Simulation summary

PBEsol predicts that the point defect W_i in 4H-SiC (at the lowest point of the migration energy curve) (remark: a rival form or path lies close; not checked against measurements) has a relaxation volume in charge state 0 of 14.6 Å3. scalar-relativistic r2SCAN gives an isolated neutral He–I atom pair (unrestricted formalism, lowest electronic state obtained) a ⟨S**2⟩ at r = 0.8 Å of 0.76, a ⟨S**2⟩ at r = 0.9 Å of 0.76, a ⟨S**2⟩ at r = 1 Å of 0.75, a ⟨S**2⟩ at r = 1.1 Å of 0.75, a ⟨S**2⟩ at r = 1.2 Å of 0.75 and a ⟨S**2⟩ at r = 1.3 Å of 0.75. r2SCAN-D4//PBE0-D3(BJ) gives the gas-phase reaction Rh(hfac)(CO)2 + H2 → RhH(CO)2 + Hhfac (hfac: hexafluoroacetylacetonato) (remark: not checked against measurements) a ΔH(298 K) of reaction of 172.2 kJ/mol. ωB97M-V//PBE0-D3(BJ) gives the gas-phase reaction InMe2(iPr) → InHMe2 + propene (remark: not checked against measurements) a ΔH(298 K) of reaction of 77.9 kJ/mol, a Δ_rG (298 K, 1 bar) of 34 kJ/mol, a Δ_rG (500 K, 1 bar) of 2 kJ/mol and a Δ_rG (700 K, 1 bar) of -31 kJ/mol. PBE0-D3(BJ) on r2SCAN+rVV10 geometries gives one CO molecule in amorphous Si36N22C28H54 (SiCN:H, [H] = 39 at.%) (lowest-energy interstitial site of one cell, centre 2.78 Å from the nearest pristine host atom, shortest contact with the host C···H 2.69 Å) (remark: not checked against measurements; the glass is a bond-switching model; for the intact gas, which may also react with the glass) an incorporation energy relative to the isolated gas species (negative if bound) of -0.33 eV. a collision-limit estimate on ωB97M-V//PBE0-D3(BJ) predicts that the gas-phase reaction PtCpMe3 → PtMe3 + Cp (remark: not checked against measurements) has an upper bound on log10(k∞/s⁻¹) at 200 °C of -13.1, an upper bound on log10(k∞/s⁻¹) at 300 °C of -7.2 and an upper bound on log10(k∞/s⁻¹) at 400 °C of -3.0. rev-vdW-DF2//r2SCAN+rVV10 gives the reaction SiH2Cl2(g) → SiHCl2* + H* (dissociative adsorption) at the two atoms of one dimer (bare Si and bare Si) on clean Si(001)-2×1, with one Sn atom in the nearest like top site that isn't bonded to the site (2.36 nm² cell) (remark: not checked against measurements) an adsorption energy before reaction, E(adsorbed) − E(separated) of -0.51 eV and an overall reaction energy, from the separated reactants to the product of -2.15 eV. ωB97M-V//ωB97X-D3(BJ) predicts that the gas-phase dissociation HfF4(OH2) → HfF3(OH2) + F (remark: not checked against measurements) has a bond dissociation energy at 0 K of 7.00 eV. r2SCAN gives the point defect Vac_Si in sinoite (Si2N2O) (total magnetic moment 1 μB for q = -1 and 0 μB for q = -2, metastable configuration at q = -2) (remark: one charge is never the lowest (negative U)) a mass-weighted structural difference ΔQ = (Σ m_i ΔR_i²)^½ between charge states -1 and -2 of 1.51 amu^½ Å and a maximum ionic displacement between the -1 and -2 charge states of 0.15 Å. r2SCAN on HSE06 geometries gives Mg on Al's site next to a vacancy of O in α-Al2O3 in R-3c (charge 0, spin 1/2, about C1 symmetry, nucleus: O with 4 Al at 1.87 to 1.98 Å, 3.26 Å from the atom with the most spin) (remark: in a test radical the isotropic part was over 25% off the all-electron value) an isotropic ¹⁷O HFCC of -33.5 MHz and a ¹⁷O anisotropic HFCC A_aniso (A∥ = A_iso + 2A_aniso) of -6.02 MHz. DD-PBE0 on HSE06 geometries gives the point defect C_Si in β-Si3N4 (q = -1, S = 1/2, approximately C1 symmetry) (remark: this charge is never the stable one) an integrated spin density summed over all C sites of 0.64 electrons, an integrated spin density summed over all N sites of 0.20 electrons and an integrated spin density summed over all Si sites of 0.15 electrons. HSE06 on r2SCAN geometries gives vacancy-mediated Co diffusion in TaC in Fm-3m (on the C sublattice, in a pair with one C vacancy) (remark: not checked against measurements; a hybrid on so coarse a k-mesh is unreliable in a metal; activation energies built on it missed their lab check) a barrier to long-range 3D migration of 2.70 eV. PBE0-D3(BJ)//ωB97X-D3(BJ) gives gaseous ZnH(tBu) (name: (tert-butyl)hydridozinc) (remark: not checked against measurements) a vertical IP of 8.48 eV and an adiabatic ionization potential of 7.82 eV. RPBE ΔSCF on r2SCAN+rVV10 geometries gives an S atom (in OS; bonded to O, and to Si and Ni of the surface) of reacted SOCl2 (split into OS (on Ni and Si) and 2 × Cl (on Si)) on bare NiSi(010), in the setting Pnma, whose b is the shortest axis (coverage 0.89 per nm²) (remark: its lab check passed, but had no case like this; the thin slab distorts; the surface is metastable, as it has a lower form; other products may be lower) a BE(S 2p3/2) relative to the Fermi edge with single-line experimental calibration of 162.78 eV. RPBE//rev-vdW-DF2 gives CH4(a) → CH3(a) + H(a) on the Rh(211) facet (remark: the reactant is unbound in this method, so this means little) an intrinsic activation energy of the surface step, from the adsorbed reactant of 0.57 eV. r2SCAN predicts that a Zn atom (neighbours O at 1.96, 1.97, 2.15 and 2.44 Å; H at 1.68 Å; nearest metal Zn at 2.50 Å; 1.68 Å from the defect) at interstitial H (charge -1; as H on metal; nearest metals Zn at 1.7 Å, Zn at 1.8 Å, Zn at 2.9 Å, In at 3.0 Å and Ga at 3.6 Å) in low-density a-InGaZnO4 (ρ = 5.24 g/cm³) (remark: such values missed their lab check; a learned potential made the glass; usually not the lowest form at this charge; includes a lasting rearrangement of the glass) has a C_Q (e²qQ/h) of ⁶⁷Zn of -19.3 MHz and an electric field gradient asymmetry parameter of 0.83.